Computed values

Experimentally, unstrained SrTiO3 (cubic perovskite, Pm-3m) has a smallest direct gap of 3.75 eV. With DFT-PBEsol, we obtain for cubic SrTiO3 (Pm-3m) (+1.12% shear strain between [110] and [001]) a calculated smallest direct gap of 2.144 eV.
With DFT-PBEsol, we obtain for Ca₂PdPtGe₆ (Amm2, orthorhombic) a B0 of 88 GPa.
Calculations on KTlGeCl₆ (F4̄3m, cubic) (on the lattice of CsKGeCl6) with PET-OMat-S (machine-learned potential) yield a minimum optical phonon frequency ω_min at the Γ point (imaginary modes negative) of -33.94 cm-1.
Calculations on Hf2ZrCN2 (P3m1) with SevenNet-l3i5 (machine-learned potential) (remark: without LO-TO splitting) yield a highest Γ-point phonon frequency of 544 cm-1.